Relaxed structures from a DFT study of interstitial O near the interface of amorphous HfO2 on amorphous InGaZn4O7

They can include metastable forms and reference structures, such as a clean host or a free molecule. Learned potentials proposed many of the starting structures, and made any amorphous part.

A periodic cell (Ga11Hf40In11O158Zn44, charge -2), relaxed in r2SCAN:
264
Lattice="11 0 0 0 11 0 0 0 26.5684" pbc="T T T"
O 4.335 8.534 0.152
O 10.855 7.133 0.508
O 7.678 1.696 0.644
O 2.883 6.446 0.632
In 1.552 2.498 0.836
O 9.728 9.498 0.903
Zn 0.182 10.772 1.075
Zn 7.297 7.077 1.164
O 6.636 8.886 1.197
Zn 5.844 1.94 1.255
O 6.148 5.48 1.336
O 5.284 0.074 1.402
O 1.227 4.457 1.455
Zn 2.803 8.325 1.467
In 7.882 10.58 1.492
O 1.888 9.963 1.564
Zn 4.384 5.993 1.92
O 10.992 1.568 2.008
Zn 3.435 0.042 2.071
Zn 10.139 7.945 2.171
O 2.74 1.844 2.438
O 8.935 3.979 2.692
Zn 6.996 4.327 2.662
Ga 9.412 2.245 2.791
O 5.622 3.029 2.795
O 8.46 7.113 2.791
Zn 5.471 9.018 2.772
O 4.119 7.699 2.895
O 8.464 0.711 3.104
Zn 1.513 5.092 3.211
O 3.511 5.314 3.588
Zn 1.083 1.743 3.731
In 3.818 3.151 3.744
O 0.175 6.448 3.681
O 10.214 9.105 3.927
O 6.869 9.742 3.867
O 4.097 10.46 3.915
In 9.139 5.595 4.126
O 1.805 3.472 4.445
Zn 8.191 8.511 4.37
Zn 5.829 0.233 4.473
Zn 9.665 10.971 4.468
O 10.208 1.94 4.592
O 7.16 4.828 4.615
Ga 3.591 6.94 4.641
O 2.205 8.317 4.63
Ga 0.407 7.95 4.759
O 1.5 0.311 5.085
O 5.027 2.001 5.126
Ga 2.831 9.995 5.123
Zn 6.404 3.308 5.43
O 8.325 7.112 5.684
O 5.075 7.334 5.69
Zn 1.123 4.628 5.901
O 10.13 4.93 5.901
Zn 6.572 6.103 6.049
Zn 9.652 3.026 6.123
O 2.462 6.06 6.228
O 8.931 10.452 6.172
O 6.022 10.845 6.502
Ga 1.228 1.318 6.6
O 0.143 7.918 6.587
Zn 5.437 8.952 6.689
O 7.815 2.426 6.751
Zn 4.693 1.279 6.86
O 5.415 4.497 6.864
O 3.36 9.495 6.877
Ga 7.71 0.516 6.988
O 0.556 2.974 6.974
In 9.527 6.556 7.329
Zn 10.241 9.572 7.311
O 2.88 1.153 7.479
Zn 3.782 5.294 7.479
Zn 2.062 7.693 7.497
O 0.212 0.256 7.727
O 7.701 5.504 8.004
O 6.402 8.337 8.333
In 6.657 3.647 8.394
Ga 2.695 10.47 8.465
O 5.283 2.046 8.559
Zn 0.695 3.89 8.728
O 9.452 8.41 8.745
O 7.744 0.296 8.801
O 10.741 5.575 8.751
O 3.553 6.905 8.808
O 2.658 4.168 8.89
O 1.555 9.06 8.869
Zn 3.338 2.365 9.219
Ga 0.277 0.937 9.442
Zn 4.674 8.386 9.41
In 6.766 6.473 9.585
O 4.232 10.271 9.601
Zn 5.776 0.555 9.662
O 10.702 2.607 9.813
In 7.751 9.354 9.795
O 2.068 0.779 9.881
O 5.378 4.919 10.028
In 10.991 8.958 10.286
O 7.398 3.135 10.415
In 3.328 5.542 10.434
O 10.149 10.893 10.403
Zn 8.291 1.367 10.457
Ga 10.305 5.934 10.471
O 6.077 8.013 10.839
O 8.454 6.147 10.877
O 4.092 2.121 11.057
O 0.554 7.129 11.087
O 6.933 10.99 11.128
Zn 5.593 3.38 11.346
O 8.966 8.881 11.499
In 3.337 10.996 11.537
Zn 8.429 4.294 11.627
O 10.429 4.564 11.723
Zn 10.773 2.638 11.77
O 1.593 9.805 11.935
O 2.296 4.628 12.051
O 3.728 6.919 12.08
Zn 2.079 7.971 12.18
O 9.098 1.607 12.311
Zn 9.443 10.63 12.259
Zn 2.736 2.693 12.369
Zn 8.311 7.408 12.539
Ga 5.19 7.971 12.547
O 4.728 9.754 12.578
O 1.028 1.83 12.956
Zn 6.387 10.798 12.967
O 5.148 4.041 13.147
Zn 0.587 5.467 13.059
O 6.559 7.06 13.409
O 3.719 0.936 13.471
O 8.172 4.12 13.542
Zn 3.487 5.134 13.6
Zn 1.055 10.874 13.688
O 6.536 1.641 13.788
O 1.401 7.134 13.78
Ga 8.268 2.289 13.87
O 9.557 6.68 13.863
O 10.215 9.979 13.903
Zn 6.472 5.117 13.966
O 2.943 3.22 14.346
Zn 10.753 8.127 14.345
O 7.171 9.618 14.308
O 10.936 4.277 14.603
Zn 4.09 10.279 14.616
Hf 4.795 2.258 14.675
O 4.529 8.238 14.726
O 2.192 9.736 14.873
Hf 1.135 2.702 14.978
O 9.309 1.544 15.189
Hf 9.27 5.258 15.3
O 3.102 5.772 15.411
Hf 2.598 7.733 15.426
Hf 8.76 10.325 15.413
Hf 6.514 7.876 15.543
O 0.973 0.861 15.583
O 7.252 5.92 15.591
O 4.772 0.724 16.028
O 5.077 3.805 16.008
O 8.476 8.361 16.131
O 8.158 3.773 16.185
O 0.66 7.964 16.157
O 7.557 0.456 16.584
O 10.26 10.008 16.686
O 1.879 3.302 16.772
Hf 1.321 10.28 16.866
O 9.801 6.042 17.047
O 5.36 6.601 17.004
O 5.879 9.128 17.033
Hf 3.368 4.673 17.119
Hf 8.721 2.113 17.217
O 2.926 8.818 17.171
Hf 6.58 4.723 17.346
Hf 10.144 8.015 17.51
Hf 5.844 0.106 17.695
O 10.293 3.54 17.884
O 1.924 0.719 18.068
O 7.152 2.837 18.248
Hf 4.465 7.951 18.202
O 10.114 1.064 18.32
O 2.942 6.277 18.293
Hf 0.882 2.325 18.494
O 4.862 4.3 18.477
O 7.688 5.82 18.681
O 0.427 9.338 18.662
O 8.774 8.667 18.943
O 4.729 9.905 18.999
O 7.443 0.288 19.064
Hf 9.591 5.123 19.089
O 5.075 1.508 19.226
O 2.275 3.851 19.173
O 0.177 6.755 19.184
Hf 9.319 10.634 19.58
O 5.605 7.398 19.834
Hf 4.147 3.266 20.07
O 8.736 3.542 20.089
Hf 1.773 5.699 20.073
Hf 7.188 2.036 20.334
Hf 7.637 7.674 20.285
O 0.599 2.027 20.48
Hf 1.098 8.883 20.456
Hf 4.372 0.01 20.596
O 2.71 7.588 20.605
O 2.4 10.401 20.583
O 10.914 4.685 20.691
O 8.951 1.104 20.883
O 8.905 6.344 20.925
O 10.843 10.406 21.043
O 5.846 3.473 21.065
O 3.329 1.726 21.169
O 3.49 4.991 21.19
O 8.296 9.537 21.295
O 6.137 0.573 21.536
Hf 9.94 2.792 21.539
Hf 4.663 7.391 21.693
Hf 1.571 0.823 21.839
O 4.724 9.449 21.881
O 10.894 8.005 22.018
O 6.697 7.956 22.133
O 1.327 5.944 22.3
O 7.918 2.802 22.363
Hf 10.152 5.93 22.48
O 5.694 5.875 22.659
Hf 6.659 10.014 22.726
O 10.829 1.152 22.946
O 1.652 3.197 22.871
O 1.607 9.714 22.948
Hf 9.82 10.028 22.86
Hf 6.493 4.048 22.973
Hf 2.859 4.641 23.128
O 10.267 3.99 23.167
O 3.477 7.257 23.328
O 8.23 0.063 23.508
O 8.219 5.516 23.492
Hf 1.439 7.716 23.459
O 4.528 3.447 23.591
O 2.435 0.984 23.745
O 8.675 8.425 23.806
Hf 7.037 7.098 24.111
O 10.821 6.804 24.436
O 5.844 8.838 24.414
Hf 0.463 2.506 24.487
O 5.76 0.741 24.552
O 10.742 9.719 24.697
Zn 9.035 4.098 24.843
O 2.331 5.692 24.825
Hf 4.039 1.889 24.898
O 7.088 3.479 24.934
Hf 1.825 10.451 24.949
O 9.53 2.106 25.023
Hf 7.74 1.351 25.172
O 5.529 6.114 25.258
O 2.102 8.435 25.262
Hf 3.82 7.14 25.433
O 2.28 2.961 25.514
O 10.869 4.16 25.698
Hf 9.715 8.232 25.664
O 3.608 0.003 25.793
O 8.076 7.085 25.932
O 0.808 0.874 26.024
O 7.559 10.454 25.967
Hf 5.525 10.041 26.125
Zn 5.883 4.428 26.221
Hf 0.987 5.643 26.404
O 4.778 2.851 26.471

A periodic cell (Ga11Hf40In11O158Zn44, charge -2), relaxed in r2SCAN:
264
Lattice="11 0 0 0 11 0 0 0 26.5684" pbc="T T T"
O 4.392 8.664 0.175
O 10.996 7.038 0.533
O 3.103 6.468 0.637
In 1.136 2.506 0.818
O 6.775 8.979 0.936
O 9.704 9.334 0.868
O 10.062 2.96 1.024
Zn 7.31 7.101 1.137
O 6.272 5.45 1.331
Zn 0.217 10.509 1.345
Zn 5.773 1.821 1.439
O 1.488 4.486 1.465
O 5.079 10.998 1.468
Zn 2.975 8.258 1.558
In 8.057 10.501 1.581
O 1.888 9.732 1.849
Zn 4.47 5.828 1.988
Zn 3.26 0.045 2.193
Zn 10.152 7.767 2.209
O 7.553 1.427 2.256
Ga 9.16 2.294 2.426
O 2.349 1.779 2.456
O 5.151 3.337 2.478
Zn 5.547 9.184 2.534
O 10.318 0.767 2.697
Zn 6.796 4.285 2.844
O 8.402 7.128 2.788
O 4.412 7.681 2.883
Zn 1.417 5.133 3.249
O 8.651 3.775 3.352
O 7.101 9.964 3.572
In 3.566 3.151 3.715
O 3.406 5.395 3.654
O 0.063 6.421 3.692
Zn 0.864 1.722 3.784
O 10.239 9.02 3.93
O 4.104 10.457 3.974
In 8.918 5.681 4.241
Zn 5.839 0.27 4.362
O 1.617 3.499 4.454
Zn 8.228 8.718 4.533
Zn 10.094 10.886 4.542
Ga 3.718 7.023 4.556
O 2.248 8.244 4.594
O 6.829 5.038 4.676
Ga 0.442 7.882 4.78
O 4.981 2.083 4.983
O 1.402 0.149 5.076
Ga 2.8 9.957 5.133
O 10.421 1.706 5.227
Zn 6.266 3.432 5.512
O 8.235 7.218 5.741
O 5.005 7.402 5.799
Zn 1.014 4.636 6.004
O 9.991 4.987 5.961
O 8.816 10.369 6.024
Zn 9.546 3.11 6.201
Zn 6.475 6.205 6.23
O 2.285 6.046 6.398
O 5.977 10.9 6.371
Ga 0.94 1.362 6.495
O 0.086 7.949 6.585
Zn 4.557 1.312 6.719
O 7.702 2.465 6.737
Zn 5.344 9.042 6.759
Ga 7.675 0.536 6.891
O 3.326 9.503 6.89
O 5.289 4.508 6.966
O 0.536 3.074 7.13
Zn 10.146 9.589 7.274
O 2.733 1.173 7.353
In 9.465 6.599 7.371
Zn 3.643 5.283 7.534
Zn 1.984 7.655 7.566
O 0.095 0.249 7.732
O 7.592 5.552 8.014
In 6.554 3.649 8.436
O 6.338 8.382 8.361
Ga 2.613 10.523 8.394
O 5.183 2.019 8.47
O 7.716 0.298 8.711
O 9.398 8.436 8.735
Zn 0.633 3.94 8.844
O 10.664 5.624 8.812
O 3.517 6.91 8.897
O 1.522 9.08 8.865
O 2.6 4.173 9.003
Zn 3.265 2.349 9.154
Ga 0.214 0.97 9.415
Zn 4.601 8.415 9.444
Zn 5.742 0.555 9.564
In 6.693 6.485 9.638
O 4.168 10.305 9.559
O 2.007 0.811 9.836
O 10.575 2.604 9.848
In 7.703 9.374 9.774
O 5.355 4.899 10.093
In 10.955 8.978 10.255
Zn 8.297 1.366 10.395
O 7.358 3.112 10.41
O 10.106 10.901 10.394
In 3.316 5.53 10.493
Ga 10.241 5.97 10.531
O 8.387 6.138 10.921
O 6.008 8.023 10.87
O 4.048 2.113 11.028
O 6.889 0.014 11.056
O 0.483 7.177 11.135
Zn 5.562 3.329 11.366
In 3.323 0.01 11.489
O 8.9 8.884 11.487
Zn 8.391 4.271 11.633
O 10.396 4.571 11.748
Zn 10.726 2.633 11.789
O 1.593 9.822 11.93
O 2.262 4.617 12.104
O 3.69 6.9 12.144
Zn 2.044 7.98 12.187
Zn 9.407 10.627 12.235
O 9.054 1.593 12.307
Zn 2.72 2.685 12.37
Zn 8.275 7.425 12.565
Ga 5.148 7.966 12.589
O 4.698 9.761 12.579
Zn 6.38 10.784 12.906
O 1 1.838 12.959
Zn 0.577 5.449 13.076
O 5.132 4.007 13.168
O 6.526 7.025 13.426
O 3.687 0.947 13.451
O 8.163 4.103 13.562
Zn 3.481 5.13 13.617
Zn 1.051 10.863 13.668
O 6.521 1.612 13.772
O 1.384 7.122 13.792
Ga 8.251 2.272 13.874
O 9.526 6.676 13.889
O 10.208 9.969 13.861
Zn 6.467 5.086 13.973
O 7.164 9.585 14.246
Zn 10.743 8.123 14.327
O 2.936 3.21 14.38
O 10.92 4.275 14.63
Zn 4.064 10.271 14.578
Hf 4.784 2.236 14.662
O 4.511 8.219 14.714
O 2.176 9.718 14.878
Hf 1.12 2.692 14.958
O 9.315 1.526 15.178
Hf 9.265 5.255 15.333
Hf 8.734 10.321 15.346
O 3.114 5.753 15.432
Hf 2.582 7.706 15.432
Hf 6.495 7.838 15.533
O 0.975 0.857 15.578
O 7.252 5.884 15.61
O 4.751 0.692 16.011
O 5.097 3.759 16.031
O 8.456 8.343 16.096
O 8.192 3.743 16.223
O 0.648 7.936 16.158
O 7.518 0.461 16.505
O 10.244 9.986 16.587
O 1.825 3.319 16.779
Hf 1.306 10.276 16.845
O 5.373 6.579 17.01
O 5.864 9.11 16.993
Hf 3.393 4.618 17.12
O 9.816 6.021 17.112
Hf 8.722 2.048 17.231
O 2.896 8.783 17.188
Hf 6.603 4.704 17.375
Hf 10.096 8.033 17.454
Hf 5.842 0.069 17.647
O 1.975 0.695 18.038
O 10.239 3.491 18.047
Hf 4.448 7.913 18.204
O 10.179 1.012 18.257
O 7.248 2.869 18.338
O 2.972 6.223 18.264
Hf 0.93 2.3 18.46
O 4.899 4.258 18.499
O 0.306 9.417 18.626
O 7.681 5.798 18.72
O 8.733 8.664 18.88
O 7.515 0.311 18.964
O 4.74 9.878 18.953
O 5.095 1.494 19.209
O 2.35 3.786 19.182
Hf 9.563 5.103 19.165
O 0.319 6.885 19.281
Hf 9.371 10.593 19.543
O 5.674 7.425 19.804
Hf 4.205 3.23 20.104
Hf 1.849 5.66 20.076
Hf 7.209 1.986 20.331
Hf 7.692 7.684 20.305
Hf 1.074 8.739 20.329
O 8.638 3.657 20.386
O 0.707 1.981 20.451
O 2.809 7.598 20.495
O 2.403 10.287 20.499
Hf 4.36 10.96 20.542
O 0.005 4.647 20.63
O 9.003 1.134 20.797
O 9.05 6.404 20.884
O 10.882 10.332 21.028
O 5.909 3.42 21.138
O 3.629 5.077 21.082
O 3.351 1.639 21.213
O 8.368 9.473 21.248
O 6.184 0.474 21.404
Hf 10.095 2.744 21.459
Hf 4.702 7.367 21.616
Hf 1.585 0.65 21.811
O 4.697 9.435 21.881
O 10.952 7.987 22.026
O 6.697 7.931 22.169
O 1.451 5.988 22.252
Hf 10.216 5.868 22.513
O 7.805 2.459 22.676
O 5.56 5.801 22.668
O 10.883 1.27 22.811
Hf 9.879 9.777 22.809
Hf 6.529 10.039 22.765
O 2.011 3.446 22.997
Hf 6.663 4.062 23.023
O 1.633 9.74 22.971
O 10.393 3.938 23.076
Hf 3.271 4.884 23.125
O 8.18 5.511 23.261
O 3.55 7.288 23.303
Hf 1.526 7.728 23.443
O 8.301 10.827 23.5
O 4.745 3.484 23.715
O 2.217 1.041 23.806
O 8.829 8.218 23.775
Hf 7.123 7.045 24.116
O 5.778 0.507 24.202
Hf 0.654 2.652 24.275
O 10.971 6.724 24.411
O 5.943 8.797 24.525
Hf 7.865 1.457 24.612
O 10.774 9.625 24.694
Hf 3.993 1.918 24.863
O 2.586 5.698 24.865
O 9.716 1.943 24.984
Hf 1.792 10.447 25.047
O 7.415 3.551 25.106
O 5.62 6.075 25.273
O 2.168 8.425 25.27
Hf 3.994 7.253 25.45
O 0.154 4.188 25.59
O 3.672 0.008 25.666
O 2.348 2.791 25.668
Hf 9.869 8.054 25.664
Zn 9.284 3.636 25.934
O 8.184 6.998 25.92
Hf 5.576 10.206 26.078
O 7.379 0.315 26.256
O 5.149 2.569 26.317
Zn 5.989 4.359 26.264
O 0.866 0.606 26.399
Hf 1.252 5.638 26.43

A periodic cell (Ga11Hf40In11O158Zn44), relaxed in r2SCAN:
264
Lattice="11 0 0 0 11 0 0 0 26.5684" pbc="T T T"
O 4.293 8.653 0.079
O 7.22 1.62 0.159
O 10.961 7.079 0.539
O 2.934 6.459 0.613
In 1.686 2.487 0.811
O 9.742 9.434 0.895
O 6.676 8.893 0.958
Zn 7.325 7.047 1.121
Zn 0.12 10.819 1.058
Zn 5.537 1.879 1.267
O 1.328 4.436 1.427
O 6.159 5.486 1.357
Zn 2.762 8.327 1.425
O 1.829 9.96 1.5
O 5.223 10.988 1.497
In 7.988 10.274 1.768
Zn 4.404 6.017 1.93
O 0.09 1.61 2.018
Zn 3.34 10.984 2.145
Zn 10.199 7.864 2.187
O 2.829 1.853 2.44
Zn 5.437 9.079 2.607
O 5.624 3.026 2.744
O 8.96 4.015 2.664
Zn 7.006 4.31 2.671
Ga 9.559 2.33 2.846
O 8.446 7.169 2.767
O 4.123 7.75 2.838
O 8.544 0.814 2.965
Zn 1.508 5.113 3.191
O 3.516 5.359 3.582
O 0.165 6.487 3.636
Zn 1.171 1.749 3.735
O 6.936 9.774 3.67
In 3.852 3.208 3.774
O 10.207 9.143 3.908
O 4.085 10.45 3.946
In 9.105 5.645 4.124
Zn 5.814 0.217 4.429
O 1.822 3.503 4.422
Zn 9.721 0.03 4.452
Zn 8.21 8.595 4.491
O 10.246 1.96 4.616
O 7.155 4.822 4.606
Ga 3.599 6.979 4.626
O 2.203 8.333 4.599
Ga 0.405 7.978 4.747
O 1.487 0.307 5.082
O 5.05 2.014 5.104
Ga 2.824 9.994 5.16
Zn 6.439 3.302 5.468
O 5.097 7.362 5.642
O 8.304 7.121 5.684
Zn 1.127 4.648 5.898
O 10.129 4.952 5.87
Zn 6.551 6.096 6.059
O 8.878 10.393 6.08
Zn 9.659 3.057 6.158
O 2.464 6.08 6.222
O 6.028 10.826 6.418
Ga 1.211 1.325 6.601
O 0.124 7.926 6.563
O 7.833 2.408 6.736
Zn 5.41 8.941 6.72
Zn 4.691 1.263 6.828
O 5.404 4.497 6.857
O 3.368 9.475 6.888
Ga 7.707 0.496 6.958
O 0.571 3 6.96
In 9.518 6.559 7.332
Zn 10.223 9.581 7.293
O 2.872 1.127 7.45
Zn 3.765 5.288 7.486
Zn 2.039 7.675 7.514
O 0.114 0.306 7.685
O 7.688 5.497 7.987
O 6.387 8.324 8.332
In 6.632 3.647 8.412
O 5.276 2.025 8.528
Ga 2.702 10.461 8.47
Zn 0.7 3.888 8.734
O 10.74 5.571 8.738
O 9.435 8.412 8.718
O 7.729 0.272 8.766
O 3.532 6.901 8.819
O 1.505 9.088 8.82
O 2.663 4.159 8.888
Zn 3.334 2.352 9.209
Ga 0.261 0.931 9.422
Zn 4.668 8.367 9.428
In 6.771 6.462 9.587
O 4.228 10.257 9.602
Zn 5.771 0.556 9.664
O 10.703 2.604 9.808
In 7.741 9.346 9.788
O 2.055 0.772 9.854
O 5.382 4.902 10.024
In 10.972 8.953 10.274
Zn 8.305 1.349 10.437
O 7.396 3.113 10.41
In 3.329 5.526 10.442
O 10.129 10.892 10.385
Ga 10.314 5.919 10.466
O 6.082 8.003 10.839
O 8.461 6.127 10.87
O 4.097 2.099 11.042
O 0.563 7.126 11.058
O 6.939 10.982 11.113
Zn 5.596 3.36 11.353
O 8.97 8.87 11.486
In 3.334 10.987 11.533
Zn 8.44 4.272 11.621
O 10.439 4.552 11.721
Zn 10.784 2.623 11.765
O 1.592 9.797 11.922
O 2.307 4.605 12.062
O 3.73 6.909 12.079
Zn 2.075 7.959 12.159
O 9.104 1.597 12.306
Zn 9.44 10.62 12.252
Zn 2.755 2.675 12.382
Zn 8.317 7.394 12.526
Ga 5.19 7.963 12.548
O 4.731 9.749 12.579
O 1.034 1.817 12.963
Zn 6.396 10.788 12.958
Zn 0.587 5.445 13.063
O 5.149 4.02 13.156
O 6.565 7.052 13.404
O 3.724 0.941 13.466
O 8.178 4.107 13.542
Zn 3.488 5.12 13.611
Zn 1.05 10.863 13.683
O 6.544 1.624 13.792
O 1.401 7.118 13.762
Ga 8.276 2.273 13.864
Zn 6.481 5.11 13.945
O 9.556 6.666 13.857
O 10.214 9.97 13.899
Zn 10.751 8.115 14.33
O 7.176 9.609 14.311
O 2.953 3.214 14.375
O 10.933 4.26 14.615
Zn 4.087 10.27 14.599
Hf 4.806 2.248 14.679
O 4.533 8.226 14.723
O 2.186 9.733 14.869
Hf 1.139 2.687 14.972
O 9.312 1.529 15.192
Hf 9.263 5.246 15.291
O 3.107 5.762 15.43
Hf 2.593 7.722 15.396
Hf 8.766 10.313 15.413
Hf 6.523 7.864 15.527
O 0.974 0.859 15.613
O 7.246 5.902 15.586
O 4.77 0.703 16.028
O 5.085 3.781 16.041
O 0.657 7.927 16.144
O 8.479 8.341 16.126
O 8.164 3.758 16.201
O 7.553 0.449 16.591
O 10.27 9.977 16.678
O 1.838 3.309 16.793
Hf 1.324 10.258 16.863
O 5.373 6.581 17.011
O 5.885 9.11 17.036
Hf 3.368 4.655 17.125
O 9.774 6.002 17.063
Hf 8.727 2.09 17.215
O 2.924 8.783 17.156
Hf 6.586 4.733 17.349
Hf 10.143 7.98 17.493
Hf 5.834 0.078 17.678
O 10.234 3.504 18.038
O 1.934 0.679 18.098
Hf 4.469 7.943 18.181
O 10.125 1.022 18.309
O 7.239 2.879 18.328
O 2.955 6.255 18.333
Hf 0.896 2.293 18.49
O 4.876 4.3 18.491
O 7.672 5.857 18.723
O 0.455 9.28 18.651
O 8.783 8.671 18.931
O 4.697 9.905 18.992
O 7.436 0.283 19.067
Hf 9.565 5.117 19.143
O 5.092 1.516 19.228
O 2.288 3.822 19.187
O 0.16 6.682 19.179
Hf 9.303 10.629 19.589
O 5.584 7.406 19.838
Hf 4.159 3.267 20.074
Hf 1.779 5.682 20.063
Hf 7.633 7.653 20.24
Hf 7.178 2.022 20.323
O 8.623 3.647 20.389
O 0.596 2.007 20.485
Hf 1.098 8.895 20.453
Hf 4.369 0.019 20.589
O 10.913 4.661 20.734
O 2.678 7.566 20.672
O 2.405 10.389 20.664
O 8.941 1.155 20.877
O 8.939 6.389 20.918
O 10.827 10.399 21.044
O 5.876 3.473 21.087
O 3.33 1.731 21.173
O 3.475 4.94 21.233
O 8.312 9.53 21.289
O 6.141 0.572 21.518
Hf 10.008 2.778 21.547
Hf 4.654 7.401 21.691
Hf 1.57 0.837 21.888
O 4.757 9.451 21.87
O 10.924 7.97 22.017
O 6.718 7.927 22.133
O 1.347 5.896 22.32
Hf 10.153 5.917 22.462
Hf 6.691 9.974 22.637
O 7.782 2.582 22.728
O 5.63 5.922 22.727
O 1.559 3.07 22.827
Hf 9.913 9.934 22.899
O 10.792 1.129 23
Hf 6.437 4.114 22.962
O 1.437 9.738 23.009
Hf 2.767 4.526 23.123
O 10.211 3.966 23.203
O 8.211 5.538 23.431
O 3.538 7.467 23.379
Hf 1.495 7.691 23.438
O 4.519 3.461 23.582
O 8.251 10.933 23.565
O 2.515 0.892 23.745
O 8.807 8.328 23.804
Hf 7.085 7.128 24.134
O 10.905 6.755 24.439
O 5.7 0.749 24.526
Hf 0.346 2.529 24.532
O 6.099 8.99 24.482
Hf 7.692 1.605 24.619
O 2.396 5.716 24.767
O 10.704 9.762 24.82
Hf 4.002 1.898 24.864
Zn 8.998 4.26 24.916
O 7.027 3.673 24.956
Hf 1.787 10.446 25.002
O 9.456 2.169 25.16
O 5.576 6.231 25.322
O 2.037 8.43 25.284
O 2.214 3.034 25.405
Hf 3.836 7.176 25.435
O 10.818 4.218 25.711
Hf 9.85 8.116 25.66
O 3.578 0.092 25.889
O 8.186 7.005 25.927
O 0.802 0.933 26.031
Hf 5.48 10.171 26.117
Zn 5.788 4.474 26.256
O 7.487 0.194 26.423
Hf 1.064 5.607 26.376
O 4.625 2.918 26.479
